First-principles data

| compound | space group | case | method | remark | result |
|---|---|---|---|---|---|
| clean Ru(0001) surface | - | reaction Ru(dmbd)(CO)3 → Ru(dmbd)(CO)3* (between the inhibitors; Ru(dmbd)(CO)3 = tricarbonyl(2,3-dimethylbutadiene)ruthenium) at a full inhibitor layer of (dimethylamino)trimethylsilane (bound by SiMe3(NMe2) → SiC5H14N* + ½ H2; 1.9 per nm²), 1.57 nm² of surface per supercell | rev-vdW-DF2//r2SCAN+rVV10 | not checked against measurements; the inhibitors move aside, over an unknown barrier | reaction energy from the separated reactants to the adsorbed products -2.17 eV |
| AlPt | P2<sub>1</sub>3 | randomly distributed substitutional Al on Pt sites, concentration 12% on the platinum sublattice, 6.2 per 100 sites overall | LDA on PBEsol geometries | - | Fermi-level DOS per atom 0.25 states/(eV atom) |
| gas-phase dissociation HMe-amd → Me-amd + H | - | parent molecule: N,N'-dimethylacetamidine | B2GP-PLYP-D3(BJ)//ωB97X-D3(BJ) | not checked against measurements | 0 K bond dissociation energy 4.06 eV |
| an isolated pair of neutral As and Kr atoms | - | lowest electronic state found, spin-unrestricted | scalar-relativistic r2SCAN | - | net unpaired electron count at an internuclear distance of 1.3 Å 1; net unpaired electron count at an internuclear distance of 1.4 Å 1; net unpaired electron count at an internuclear distance of 1.5 Å 1; net unpaired electron count at an internuclear distance of 1.6 Å 1; net unpaired electron count at an internuclear distance of 1.8 Å 1; net unpaired electron count at an internuclear distance of 2 Å 1 |
| beta-Si3N4 | P63/m | interstitial Li, charge +1 | PBEsol | rough, as an atom is too loosely held to be harmonic | on-site spring constant k<sub>min</sub> of lithium in the most compliant direction 0.6 eV/Å²; middle eigenvalue of the on-site force-constant matrix of Li 2.1 eV/Å²; on-site spring constant k<sub>max</sub> of lithium in the direction of greatest stiffness 2.1 eV/Å² |
| aqueous Ge–Si hydrolysis (cluster: GeH<sub>2</sub>(SiH<sub>3</sub>)-SiH<sub>3</sub>, model for: SiGe, reagent: H2O, assisting species: HF) | - | 3 additional explicit water molecules, 1 M etchant, direct pathway without adduct formation | PBE0-D3(BJ)/SMD//B3LYP-D4 | this method missed its lab check; ωB97M-V's barriers for Ge and SiGe are far above those from measured etch rates | overall free-energy barrier ΔG‡ (25 °C, largest climb from the reactants or any earlier minimum) 185.0 kJ mol⁻¹; log10 of the reaction rate per bond in 1/s from the Eyring equation at 25 °C with 1 M etchant -19.6 |
| amorphous In-Zn oxide (In:Zn = 1:5) | - | O atom (bonded to 2 In and 2 Zn at 1.96 to 2.18 Å), defect-free, quenched sample 1 | r²SCAN | such values missed their lab check; a learned potential made the glass | C_Q (e²qQ/h) of ¹⁷O 1.62 MHz; asymmetry parameter η of the electric field gradient tensor 0.87 |
| loss of F⁻ from MoFCl<sub>4</sub> on gas-phase electron attachment to leave neutral MoCl<sub>4</sub> | - | - | ωB97M-V//ωB97X-D3(BJ) | not checked against measurements | thermochemical threshold at 0 K -0.13 eV |